With r2SCAN meta-GGA, we obtain for C40 tantalum disilicide a L* value of 76, a CIELAB red-green coordinate a* of -2, a yellowness (b*) of -3 and a CIELAB chroma of 4.

With r2SCAN meta-GGA, we obtain for Sc2VIr5B2 (space group P4/mbm) a L* value of 78, a CIELAB red-green coordinate a* of -1, a yellowness (b*) of 2 and a CIELAB chroma of 2.

With r2SCAN meta-GGA, we obtain for YHf₅ (space group P-62m, hexagonal) a L* value of 79, a CIELAB red-green coordinate a* of 1, a yellowness (b*) of -1 and a CIELAB chroma of 2.

With r2SCAN meta-GGA, we obtain for Ta₇Mo (space group C2/m, monoclinic) a L* value of 73, a CIELAB red-green coordinate a* of 2, a yellowness (b*) of -2 and a CIELAB chroma of 3.